Calculated properties

[r²SCAN] Ta2CoP (P21/m, No. 11): magnetic moment on the cobalt atom = 0.40 μ_B
[r²SCAN] TiNbPt2 (P4/mmm) (remark: metallic, and in good metals electrons carry most of the heat): B/G = 2.13, longitudinal sound velocity = 5.15 km/s, transverse sound velocity = 2.77 km/s, v_m = 3.09 km/s, θ_Debye = 367 K, κ_L,min = 0.95 W/(m K)
[r²SCAN+rVV10] monoclinic cacodylic acid (C2H7AsO2): ⟨q_Bader⟩(C) = -0.45 e, ⟨q_Bader⟩(H) = 0.17 e, ⟨q_Bader⟩(As) = 2.16 e, ⟨q_Bader⟩(O) = -1.24 e
[r²SCAN] Sr2IrCuC (P4/mmm, No. 123), 193Ir Mössbauer effect: Ir isomer shift δ (vs. Ir metal) = 1.82 mm/s